Calculated properties

- HfSi₂ (Cmcm, orthorhombic), stoichiometric crystal: PBEsol + transition-state theory with r2SCAN vibrations (remark: the same calculation in r2SCAN missed its lab check on diffusion in compounds; a lower path may exist) Arrhenius activation energy at 300 °C of the net-transport (not tracer) diffusivity of whole formula units (along a) 4.24 eV, log10 of the net-transport (not tracer) diffusivity of whole formula units in cm²/s at 100 °C (along a) -57.7, log10 of the net-transport (not tracer) diffusivity of whole formula units in cm²/s at 300 °C (along a) -37.7, log10 of the net-transport (not tracer) diffusivity of whole formula units in cm²/s at 400 °C (along a) -32.1
- Al3Zr (I4/mmm), 0.2 at.% excess Zr, D023 structure: RPBE + transition-state theory with r2SCAN vibrations (remark: the same calculation in r2SCAN missed its lab check on diffusion in compounds; may not be converged with the cell's size; a lower path may exist) Arrhenius activation energy at 300 °C of the net-transport (not tracer) diffusivity of whole formula units (along c) 3.09 eV, log10 of the net-transport (not tracer) diffusivity of whole formula units in cm²/s at 100 °C (along c) -44.2, log10 of the net-transport (not tracer) diffusivity of whole formula units in cm²/s at 300 °C (along c) -29.6, log10 of the net-transport (not tracer) diffusivity of whole formula units in cm²/s at 400 °C (along c) -25.6
- AuAl (P2₁/m, monoclinic), 0.2 at.% excess Au, cell with β = 92°: r2SCAN + transition-state theory with r2SCAN vibrations (remark: this method missed its lab check on diffusion in compounds; a lower path may exist) Arrhenius activation energy at 300 °C of the net-transport (not tracer) diffusivity of whole formula units (along b) 0.83 eV, log10 of the net-transport (not tracer) diffusivity of whole formula units in cm²/s at 100 °C (along b) -16.8, log10 of the net-transport (not tracer) diffusivity of whole formula units in cm²/s at 300 °C (along b) -12.8, log10 of the net-transport (not tracer) diffusivity of whole formula units in cm²/s at 400 °C (along b) -11.8, prefactor of the net-transport (not tracer) diffusivity of whole formula units (along b) 3e-06 cm²/s, activation volume of the net-transport (not tracer) diffusivity of whole formula units (along b) 0.65 atomic volumes
- YSi (Cmcm, orthorhombic), 0.2 at.% excess Si: r2SCAN + transition-state theory with r2SCAN vibrations (remark: this method missed its lab check on diffusion in compounds; a lower path may exist) Arrhenius activation energy at 300 °C of the net-transport (not tracer) diffusivity of whole formula units (along b) 3.02 eV, log10 of the net-transport (not tracer) diffusivity of whole formula units in cm²/s at 100 °C (along b) -42.5, log10 of the net-transport (not tracer) diffusivity of whole formula units in cm²/s at 300 °C (along b) -28.2, log10 of the net-transport (not tracer) diffusivity of whole formula units in cm²/s at 400 °C (along b) -24.3, prefactor of the net-transport (not tracer) diffusivity of whole formula units (along b) 0.02 cm²/s, activation volume of the net-transport (not tracer) diffusivity of whole formula units (along b) 0.17 atomic volumes
- ZrSi (Cmcm), stoichiometric crystal: r2SCAN + transition-state theory with r2SCAN vibrations (remark: this method missed its lab check on diffusion in compounds; a lower path may exist) Arrhenius activation energy at 300 °C of the net-transport (not tracer) diffusivity of whole formula units (along b) 6.78 eV, log10 of the net-transport (not tracer) diffusivity of whole formula units in cm²/s at 100 °C (along b) -90.1, log10 of the net-transport (not tracer) diffusivity of whole formula units in cm²/s at 300 °C (along b) -58.2, log10 of the net-transport (not tracer) diffusivity of whole formula units in cm²/s at 400 °C (along b) -49.4, prefactor of the net-transport (not tracer) diffusivity of whole formula units (along b) 20 cm²/s, activation volume of the net-transport (not tracer) diffusivity of whole formula units (along b) 2.05 atomic volumes
- TiSi2 (Fddd), stoichiometric crystal, with a the shortest axis and c the longest: r2SCAN + transition-state theory with r2SCAN vibrations (remark: this method missed its lab check on diffusion in compounds; leaves out a mechanism that could be faster; a lower path may exist) Arrhenius activation energy at 300 °C of the net-transport (not tracer) diffusivity of whole formula units (along b) 4.91 eV, log10 of the net-transport (not tracer) diffusivity of whole formula units in cm²/s at 100 °C (along b) -64.4, log10 of the net-transport (not tracer) diffusivity of whole formula units in cm²/s at 300 °C (along b) -41.2, log10 of the net-transport (not tracer) diffusivity of whole formula units in cm²/s at 400 °C (along b) -34.8, prefactor of the net-transport (not tracer) diffusivity of whole formula units (along b) 90 cm²/s, activation volume of the net-transport (not tracer) diffusivity of whole formula units (along b) 0.80 atomic volumes
- IrSi (Pnma, orthorhombic), 0.2 at.% excess Si: PBEsol + transition-state theory with r2SCAN vibrations (remark: the same calculation in r2SCAN missed its lab check on diffusion in compounds; the perfect crystal would probably distort at 0 K; a lower path may exist; the crystal distorts easily, so it may depend on the cell; may not be converged with the cell's size) Arrhenius activation energy at 300 °C of the net-transport (not tracer) diffusivity of whole formula units (along c) 3.23 eV, log10 of the net-transport (not tracer) diffusivity of whole formula units in cm²/s at 100 °C (along c) -47.6, log10 of the net-transport (not tracer) diffusivity of whole formula units in cm²/s at 300 °C (along c) -32.4, log10 of the net-transport (not tracer) diffusivity of whole formula units in cm²/s at 400 °C (along c) -28.2
- Ni₃Si (Pm3̄m, cubic), 0.2 at.% excess Si: PBEsol + transition-state theory with r2SCAN vibrations (remark: the same calculation in r2SCAN missed its lab check on diffusion in compounds) Arrhenius activation energy at 300 °C of the net-transport (not tracer) diffusivity of whole formula units 2.41 eV, log10 of the net-transport (not tracer) diffusivity of whole formula units in cm²/s at 100 °C -34.7, log10 of the net-transport (not tracer) diffusivity of whole formula units in cm²/s at 300 °C -23.3, log10 of the net-transport (not tracer) diffusivity of whole formula units in cm²/s at 400 °C -20.2
- Re2Al (I4/mmm), stoichiometric crystal: RPBE + transition-state theory with r2SCAN vibrations (remark: the same calculation in r2SCAN missed its lab check on diffusion in compounds; a lower path may exist) Arrhenius activation energy at 300 °C of the net-transport (not tracer) diffusivity of whole formula units (along c) 6.92 eV, log10 of the net-transport (not tracer) diffusivity of whole formula units in cm²/s at 100 °C (along c) -90.8, log10 of the net-transport (not tracer) diffusivity of whole formula units in cm²/s at 300 °C (along c) -58.1, log10 of the net-transport (not tracer) diffusivity of whole formula units in cm²/s at 400 °C (along c) -49.1
- ScSi (Cmcm, orthorhombic), 0.2 at.% excess Sc: RPBE + transition-state theory with r2SCAN vibrations (remark: the same calculation in r2SCAN missed its lab check on diffusion in compounds; a lower path may exist) Arrhenius activation energy at 300 °C of the net-transport (not tracer) diffusivity of whole formula units (along a) 4.04 eV, log10 of the net-transport (not tracer) diffusivity of whole formula units in cm²/s at 100 °C (along a) -55.7, log10 of the net-transport (not tracer) diffusivity of whole formula units in cm²/s at 300 °C (along a) -36.7, log10 of the net-transport (not tracer) diffusivity of whole formula units in cm²/s at 400 °C (along a) -31.4
- Hf₂Si (I4/mcm, tetragonal), 0.2 at.% excess Si: RPBE + transition-state theory with r2SCAN vibrations (remark: the same calculation in r2SCAN missed its lab check on diffusion in compounds; a lower path may exist) Arrhenius activation energy at 300 °C of the net-transport (not tracer) diffusivity of whole formula units (along c) 3.88 eV, log10 of the net-transport (not tracer) diffusivity of whole formula units in cm²/s at 100 °C (along c) -56.4, log10 of the net-transport (not tracer) diffusivity of whole formula units in cm²/s at 300 °C (along c) -38.1, log10 of the net-transport (not tracer) diffusivity of whole formula units in cm²/s at 400 °C (along c) -33.0
- Cu₃Al (Pmmn, orthorhombic), 0.2 at.% excess Cu, with the a axis shorter than b: r2SCAN + transition-state theory with r2SCAN vibrations (remark: this method missed its lab check on diffusion in compounds; leaves out a mechanism that could be faster; a lower path may exist) Arrhenius activation energy at 300 °C of the net-transport (not tracer) diffusivity of whole formula units (along c) 2.56 eV, log10 of the net-transport (not tracer) diffusivity of whole formula units in cm²/s at 100 °C (along c) -32.0, log10 of the net-transport (not tracer) diffusivity of whole formula units in cm²/s at 300 °C (along c) -21.5, log10 of the net-transport (not tracer) diffusivity of whole formula units in cm²/s at 400 °C (along c) -18.2, prefactor of the net-transport (not tracer) diffusivity of whole formula units (along c) 9 cm²/s, activation volume of the net-transport (not tracer) diffusivity of whole formula units (along c) 0.96 atomic volumes
- Ni5Al3 (Cmmm), stoichiometric crystal, with the a axis shorter than b: r2SCAN + transition-state theory with r2SCAN vibrations (remark: this method missed its lab check on diffusion in compounds; a lower path may exist) Arrhenius activation energy at 300 °C of the net-transport (not tracer) diffusivity of whole formula units (along c) 3.03 eV, log10 of the net-transport (not tracer) diffusivity of whole formula units in cm²/s at 100 °C (along c) -41.9, log10 of the net-transport (not tracer) diffusivity of whole formula units in cm²/s at 300 °C (along c) -27.7, log10 of the net-transport (not tracer) diffusivity of whole formula units in cm²/s at 400 °C (along c) -23.7, prefactor of the net-transport (not tracer) diffusivity of whole formula units (along c) 0.08 cm²/s, activation volume of the net-transport (not tracer) diffusivity of whole formula units (along c) 0.85 atomic volumes
- W₅Si₃ (I4/mcm, tetragonal), 0.2 at.% excess W: r2SCAN + transition-state theory with r2SCAN vibrations (remark: this method missed its lab check on diffusion in compounds; leaves out a mechanism that could be faster; a lower path may exist) Arrhenius activation energy at 300 °C of the net-transport (not tracer) diffusivity of whole formula units (along c) 3.69 eV, log10 of the net-transport (not tracer) diffusivity of whole formula units in cm²/s at 100 °C (along c) -50.2, log10 of the net-transport (not tracer) diffusivity of whole formula units in cm²/s at 300 °C (along c) -32.8, log10 of the net-transport (not tracer) diffusivity of whole formula units in cm²/s at 400 °C (along c) -28.0, prefactor of the net-transport (not tracer) diffusivity of whole formula units (along c) 0.4 cm²/s, activation volume of the net-transport (not tracer) diffusivity of whole formula units (along c) 0.62 atomic volumes
- RhSi (Pnma, orthorhombic), stoichiometric crystal: r2SCAN + transition-state theory with r2SCAN vibrations (remark: this method missed its lab check on diffusion in compounds; a lower path may exist) Arrhenius activation energy at 300 °C of the net-transport (not tracer) diffusivity of whole formula units (along b) 4.21 eV, log10 of the net-transport (not tracer) diffusivity of whole formula units in cm²/s at 100 °C (along b) -56.1, log10 of the net-transport (not tracer) diffusivity of whole formula units in cm²/s at 300 °C (along b) -36.3, log10 of the net-transport (not tracer) diffusivity of whole formula units in cm²/s at 400 °C (along b) -30.8, prefactor of the net-transport (not tracer) diffusivity of whole formula units (along b) 5 cm²/s, activation volume of the net-transport (not tracer) diffusivity of whole formula units (along b) 0.34 atomic volumes
- Al₂Ti (Cmmm, orthorhombic), 0.2 at.% excess Al, with the a axis shorter than b: RPBE + transition-state theory with r2SCAN vibrations (remark: the same calculation in r2SCAN missed its lab check on diffusion in compounds; a lower path may exist) Arrhenius activation energy at 300 °C of the net-transport (not tracer) diffusivity of whole formula units (along a) 2.85 eV, log10 of the net-transport (not tracer) diffusivity of whole formula units in cm²/s at 100 °C (along a) -39.9, log10 of the net-transport (not tracer) diffusivity of whole formula units in cm²/s at 300 °C (along a) -26.3, log10 of the net-transport (not tracer) diffusivity of whole formula units in cm²/s at 400 °C (along a) -22.6
- Ru₂Si (Pnma, orthorhombic), 0.2 at.% excess Ru: RPBE + transition-state theory with r2SCAN vibrations (remark: the same calculation in r2SCAN missed its lab check on diffusion in compounds; a lower path may exist) Arrhenius activation energy at 300 °C of the net-transport (not tracer) diffusivity of whole formula units (along a) 4.25 eV, log10 of the net-transport (not tracer) diffusivity of whole formula units in cm²/s at 100 °C (along a) -54.7, log10 of the net-transport (not tracer) diffusivity of whole formula units in cm²/s at 300 °C (along a) -35.4, log10 of the net-transport (not tracer) diffusivity of whole formula units in cm²/s at 400 °C (along a) -29.8
- Al₈Mo₃ (C2/m, monoclinic), 0.2 at.% excess Mo, cell with β = 101°: RPBE + transition-state theory with r2SCAN vibrations (remark: the same calculation in r2SCAN missed its lab check on diffusion in compounds; a lower path may exist) Arrhenius activation energy at 300 °C of the net-transport (not tracer) diffusivity of whole formula units (along c) 2.63 eV, log10 of the net-transport (not tracer) diffusivity of whole formula units in cm²/s at 100 °C (along c) -39.6, log10 of the net-transport (not tracer) diffusivity of whole formula units in cm²/s at 300 °C (along c) -27.2, log10 of the net-transport (not tracer) diffusivity of whole formula units in cm²/s at 400 °C (along c) -23.8
- HfSi (Pnma, orthorhombic), 0.2 at.% excess Hf: PBEsol + transition-state theory with r2SCAN vibrations (remark: the same calculation in r2SCAN missed its lab check on diffusion in compounds; a lower path may exist) Arrhenius activation energy at 300 °C of the net-transport (not tracer) diffusivity of whole formula units (along a) 3.84 eV, log10 of the net-transport (not tracer) diffusivity of whole formula units in cm²/s at 100 °C (along a) -54.0, log10 of the net-transport (not tracer) diffusivity of whole formula units in cm²/s at 300 °C (along a) -35.9, log10 of the net-transport (not tracer) diffusivity of whole formula units in cm²/s at 400 °C (along a) -30.9
- AuAl₂ (Fm3̄m, cubic), 0.2 at.% excess Al: RPBE + transition-state theory with r2SCAN vibrations (remark: the same calculation in r2SCAN missed its lab check on diffusion in compounds; a lower path may exist) Arrhenius activation energy at 300 °C of the net-transport (not tracer) diffusivity of whole formula units 2.16 eV, log10 of the net-transport (not tracer) diffusivity of whole formula units in cm²/s at 100 °C -31.0, log10 of the net-transport (not tracer) diffusivity of whole formula units in cm²/s at 300 °C -20.8, log10 of the net-transport (not tracer) diffusivity of whole formula units in cm²/s at 400 °C -18.0
- Al3Ta (I4/mmm), 0.2 at.% excess Ta, D022 structure: RPBE + transition-state theory with r2SCAN vibrations (remark: the same calculation in r2SCAN missed its lab check on diffusion in compounds; a lower path may exist) Arrhenius activation energy at 300 °C of the net-transport (not tracer) diffusivity of whole formula units (along c) 2.49 eV, log10 of the net-transport (not tracer) diffusivity of whole formula units in cm²/s at 100 °C (along c) -36.9, log10 of the net-transport (not tracer) diffusivity of whole formula units in cm²/s at 300 °C (along c) -25.2, log10 of the net-transport (not tracer) diffusivity of whole formula units in cm²/s at 400 °C (along c) -21.9
- PdSi (Pnma), stoichiometric crystal: RPBE + transition-state theory with r2SCAN vibrations (remark: the same calculation in r2SCAN missed its lab check on diffusion in compounds; a lower path may exist) Arrhenius activation energy at 300 °C of the net-transport (not tracer) diffusivity of whole formula units (along c) 2.19 eV, log10 of the net-transport (not tracer) diffusivity of whole formula units in cm²/s at 100 °C (along c) -31.0, log10 of the net-transport (not tracer) diffusivity of whole formula units in cm²/s at 300 °C (along c) -20.7, log10 of the net-transport (not tracer) diffusivity of whole formula units in cm²/s at 400 °C (along c) -17.8
- NiSi (Pnma, orthorhombic), stoichiometric crystal: r2SCAN + transition-state theory with r2SCAN vibrations (remark: this method missed its lab check on diffusion in compounds; a lower path may exist) Arrhenius activation energy at 300 °C of the net-transport (not tracer) diffusivity of whole formula units (along c) 3.39 eV, log10 of the net-transport (not tracer) diffusivity of whole formula units in cm²/s at 100 °C (along c) -44.7, log10 of the net-transport (not tracer) diffusivity of whole formula units in cm²/s at 300 °C (along c) -28.7, log10 of the net-transport (not tracer) diffusivity of whole formula units in cm²/s at 400 °C (along c) -24.3, prefactor of the net-transport (not tracer) diffusivity of whole formula units (along c) 10 cm²/s, activation volume of the net-transport (not tracer) diffusivity of whole formula units (along c) 0.62 atomic volumes
- Al₄Ca (I4/mmm, tetragonal), 0.2 at.% excess Al: PBEsol + transition-state theory with r2SCAN vibrations (remark: the same calculation in r2SCAN missed its lab check on diffusion in compounds; a lower path may exist) Arrhenius activation energy at 300 °C of the net-transport (not tracer) diffusivity of whole formula units (along c) 4.94 eV, log10 of the net-transport (not tracer) diffusivity of whole formula units in cm²/s at 100 °C (along c) -60.1, log10 of the net-transport (not tracer) diffusivity of whole formula units in cm²/s at 300 °C (along c) -36.8, log10 of the net-transport (not tracer) diffusivity of whole formula units in cm²/s at 400 °C (along c) -30.4
- CuAl₂ (I4/mcm, tetragonal), stoichiometric crystal: RPBE + transition-state theory with r2SCAN vibrations (remark: the same calculation in r2SCAN missed its lab check on diffusion in compounds; a lower path may exist) Arrhenius activation energy at 300 °C of the net-transport (not tracer) diffusivity of whole formula units (along c) 1.71 eV, log10 of the net-transport (not tracer) diffusivity of whole formula units in cm²/s at 100 °C (along c) -24.1, log10 of the net-transport (not tracer) diffusivity of whole formula units in cm²/s at 300 °C (along c) -16.2, log10 of the net-transport (not tracer) diffusivity of whole formula units in cm²/s at 400 °C (along c) -13.9
- VSi2 (P6222), 0.2 at.% excess V: PBEsol + transition-state theory with r2SCAN vibrations (remark: the same calculation in r2SCAN missed its lab check on diffusion in compounds; leaves out a mechanism that could be faster; a lower path may exist) Arrhenius activation energy at 300 °C of the net-transport (not tracer) diffusivity of whole formula units (along c) 5.51 eV, log10 of the net-transport (not tracer) diffusivity of whole formula units in cm²/s at 100 °C (along c) -74.5, log10 of the net-transport (not tracer) diffusivity of whole formula units in cm²/s at 300 °C (along c) -48.5, log10 of the net-transport (not tracer) diffusivity of whole formula units in cm²/s at 400 °C (along c) -41.3
- TiSi (Pnma, orthorhombic), 0.2 at.% excess Ti: RPBE + transition-state theory with r2SCAN vibrations (remark: the same calculation in r2SCAN missed its lab check on diffusion in compounds; leaves out a mechanism that could be faster; a lower path may exist) Arrhenius activation energy at 300 °C of the net-transport (not tracer) diffusivity of whole formula units (along c) 3.21 eV, log10 of the net-transport (not tracer) diffusivity of whole formula units in cm²/s at 100 °C (along c) -45.6, log10 of the net-transport (not tracer) diffusivity of whole formula units in cm²/s at 300 °C (along c) -30.4, log10 of the net-transport (not tracer) diffusivity of whole formula units in cm²/s at 400 °C (along c) -26.2
- Os₂Al₃ (I4/mmm, tetragonal), 0.2 at.% excess Os: PBEsol + transition-state theory with r2SCAN vibrations (remark: the same calculation in r2SCAN missed its lab check on diffusion in compounds; uses lower magnetic states in which it wasn't relaxed; a lower path may exist) Arrhenius activation energy at 300 °C of the net-transport (not tracer) diffusivity of whole formula units (in the basal plane) 2.66 eV, log10 of the net-transport (not tracer) diffusivity of whole formula units in cm²/s at 100 °C (in the basal plane) -39.3, log10 of the net-transport (not tracer) diffusivity of whole formula units in cm²/s at 300 °C (in the basal plane) -26.7, log10 of the net-transport (not tracer) diffusivity of whole formula units in cm²/s at 400 °C (in the basal plane) -23.2
- Al₂La (Fd3̄m, cubic), 0.2 at.% excess La: r2SCAN + transition-state theory with r2SCAN vibrations (remark: this method missed its lab check on diffusion in compounds; a lower path may exist) Arrhenius activation energy at 300 °C of the net-transport (not tracer) diffusivity of whole formula units 1.72 eV, log10 of the net-transport (not tracer) diffusivity of whole formula units in cm²/s at 100 °C -27.8, log10 of the net-transport (not tracer) diffusivity of whole formula units in cm²/s at 300 °C -19.7, log10 of the net-transport (not tracer) diffusivity of whole formula units in cm²/s at 400 °C -17.4, prefactor of the net-transport (not tracer) diffusivity of whole formula units 3e-05 cm²/s, activation volume of the net-transport (not tracer) diffusivity of whole formula units 0.58 atomic volumes
- Ru₂Al₃ (I4/mmm, tetragonal), 0.2 at.% excess Al: RPBE + transition-state theory with r2SCAN vibrations (remark: the same calculation in r2SCAN missed its lab check on diffusion in compounds; a lower path may exist; uses lower magnetic states in which it wasn't relaxed) Arrhenius activation energy at 300 °C of the net-transport (not tracer) diffusivity of whole formula units (along c) 4.55 eV, log10 of the net-transport (not tracer) diffusivity of whole formula units in cm²/s at 100 °C (along c) -60.9, log10 of the net-transport (not tracer) diffusivity of whole formula units in cm²/s at 300 °C (along c) -39.4, log10 of the net-transport (not tracer) diffusivity of whole formula units in cm²/s at 400 °C (along c) -33.5
- Al₅Mo (R3̄c, rhombohedral), stoichiometric crystal: r2SCAN + transition-state theory with r2SCAN vibrations (remark: this method missed its lab check on diffusion in compounds; a lower path may exist) Arrhenius activation energy at 300 °C of the net-transport (not tracer) diffusivity of whole formula units (in the basal plane) 4.98 eV, log10 of the net-transport (not tracer) diffusivity of whole formula units in cm²/s at 100 °C (in the basal plane) -65.0, log10 of the net-transport (not tracer) diffusivity of whole formula units in cm²/s at 300 °C (in the basal plane) -41.5, log10 of the net-transport (not tracer) diffusivity of whole formula units in cm²/s at 400 °C (in the basal plane) -35.0, prefactor of the net-transport (not tracer) diffusivity of whole formula units (in the basal plane) 200 cm²/s, activation volume of the net-transport (not tracer) diffusivity of whole formula units (in the basal plane) 0.51 atomic volumes
- Pd₂Al₃ (P3̄m1, trigonal), 0.2 at.% excess Al: r2SCAN + transition-state theory with r2SCAN vibrations (remark: this method missed its lab check on diffusion in compounds; a lower path may exist) Arrhenius activation energy at 300 °C of the net-transport (not tracer) diffusivity of whole formula units (along c) 3.16 eV, log10 of the net-transport (not tracer) diffusivity of whole formula units in cm²/s at 100 °C (along c) -43.8, log10 of the net-transport (not tracer) diffusivity of whole formula units in cm²/s at 300 °C (along c) -28.8, log10 of the net-transport (not tracer) diffusivity of whole formula units in cm²/s at 400 °C (along c) -24.7, prefactor of the net-transport (not tracer) diffusivity of whole formula units (along c) 0.09 cm²/s, activation volume of the net-transport (not tracer) diffusivity of whole formula units (along c) 1.03 atomic volumes